First-principles data

| compound | symmetry | case | functional | remark | result |
|---|---|---|---|---|---|
| beta-Ga2O3 | C2/m | point defect C_O, on the O site with 3 Ga neighbours at a mean 1.87 Å, net spin 0 μB at charge +2 and 1 μB at charge +1, in a metastable form at charge +2 | r2SCAN + one-dimensional multiphonon theory with HSE06 coupling | one charge is never the lowest (negative U); a lower electronic state was found; other routes probably dominate; depends on where the coupling is taken; such values missed their lab check badly, and real capture can be far faster | direct nonradiative multiphonon electron capture cross section at room temperature, initial charge state +2 5.2e-16 cm² |
| tetragonal (P42/nmc) Hf0.5Zr0.5O2 with Mg on 3.12% of the cation sites and compensating vacancies on 1.56% of the O sites | - | clamped to the polar phase's (111) plane at +3% biaxial strain, in its own lowest orientation, one quasi-random Zr16Hf15MgO63 cell | r2SCAN+rVV10 | the tetragonal cell is distorted, and is tetragonal only on average | average Bader charge of Mg 1.77 e; average Bader charge of Hf 2.73 e; average Bader charge of Zr 2.69 e; average Bader charge of O -1.36 e |
| the gas-phase dissociative electron attachment e⁻ + MoF4Cl2 → MoF3Cl2⁻ + F | - | - | CCSD(T)//ωB97X-D3(BJ) | not checked against measurements; some of this molecule's thresholds have a large triples correction | thermochemical threshold Eth(0 K) -0.50 eV |
| gas-phase dissociation SiMe3(NHtBu) → SiMe2(NHtBu) + CH3 | - | - | B2GP-PLYP-D3(BJ)//ωB97X-D3(BJ) | not checked against measurements | bond dissociation energy D_0 3.79 eV |
| H transfer from adsorbed CH3 to the Si/Ti-terminated C54-TiSi2(131) surface (unit cell with a < b < c) to give CH2* and H* | - | - | r2SCAN+rVV10//rev-vdW-DF2 | the same calculation in rev-vdW-DF2 missed its lab check | forward barrier Ea,fwd, referenced to the adsorbed reactant 0.84 eV |
| H_O in a-GaZnO (Ga:Zn = 2:1) | - | charge 0, with H bonded to Ga at 1.67 Å, Zn at 1.79 Å, and 2.51 Å from the nearest O | r²SCAN | a learned potential made the glass | H Bader charge -0.46 e |
| Zr2CuSi4 | Cmcm | r2SCAN structure, axes c < a < b | r2SCAN + spin-orbit coupling | - | mean Fermi velocity vF 5.50 ×10⁵ m/s |
| PtAl | P213 | point defect O_i | RPBE + defect scattering theory | not checked against measurements; only the initial slope, as a whole at.% may add far less; spin-orbit coupling would change it | dilute-limit defect resistivity per at.% 83.2 μΩ cm per at.% |
| RhAl (CsCl prototype), Σ3 (111)[1-10] symmetric tilt grain boundary, Mn on Rh site | - | one solute atom per 0.61 nm² | RPBE | not checked against measurements; the fracture surfaces are metastable | Rice-Wang strengthening energy per solute atom (positive = strengthening, negative = embrittling), solute in its most stable site on either fracture surface -0.89 eV |
| near-interface carbon interstitial in SiO2/4H-SiC(11-20) | - | 2.2 Å into the amorphous SiO2 from interface 1, bonded to 1 O + 1 Si at charge +2, bonded to 1 O + 2 Si at charge -2 | HSE06 | one site in one model; includes a wider rearrangement of the stack; this method missed its lab check | Fermi level above the 4H-SiC VBM at which charge states +1 and 0 have equal formation energy 0.32 eV; depth of the +1/0 charge transition level below the conduction band edge of 4H-SiC 2.81 eV; thermodynamic transition level ε(+1/0) relative to the valence band maximum of amorphous SiO2 2.68 eV; depth of the (+1/0) defect level below the conduction band edge of amorphous SiO2 4.79 eV |
| gas-phase reaction C6H5NH2 + Si(CH3)(OSiH3)3 → CH4 + Si(OSiH3)3(NHC6H5) | - | second reactant: a molecular model of a methyl; surface modeled: a low-k organosilicate | PBE0-D3(BJ)//ωB97X-D3(BJ) | not checked against measurements | enthalpy barrier at 298 K with respect to the free reactants on the singlet potential energy surface 191.6 kJ/mol |
| decomposition of adsorbed SiClN(C(CH3)(NCH3))(CH3) to adsorbed SiN(C(CH3)(NCH3))(CH3) and adsorbed Cl over the Ru/Si-terminated (110) surface of RuSi in the CsCl structure | - | - | rev-vdW-DF2 | this method missed its lab check; the surface itself rearranges | forward barrier Ea,fwd, referenced to the adsorbed reactant 1.03 eV |
| bcc Nb(110) / bcc W(110) junction | - | listed from the bottom up, strained by up to 2.1%, close-packed rows parallel | r2SCAN + Landauer transport | this method missed its lab check; an idealized interface | areal resistance 1.33 fΩ m²; electron reflection coefficient R (mean), bottom Nb side incidence 75.5 %; 1 − T̄ for electrons incident from the upper W (T̄ = mean transmission probability) 43.7 %; area-normalized Landauer conductance 0.4466 ×10¹⁵ S/m² |
| gas-phase dissociation Sb(vinyl)Cl2 → SbCl2 + C2H3 | - | - | B2GP-PLYP-D3(BJ)//ωB97X-D3(BJ) | not checked against measurements | bond dissociation energy D_0 2.83 eV |
| gaseous Mo(O)H2 | - | name: dihydridooxomolybdenum | ωB97M-V without VV10//ωB97X-D3(BJ) | - | dipole moment 1.16 D |
| c-Si | - | point defect Ti_Si, charge -1, spin 1/2, about D2d symmetry, nucleus: Si with 4 Si at 2.35 to 2.36 Å, 5.95 Å from the atom with the most spin, mean of 4 alike | DD-PBE0 on HSE06 geometries | sensitive to the k-mesh | integrated spin magnetization in the atom's Voronoi volume 0.000 electrons |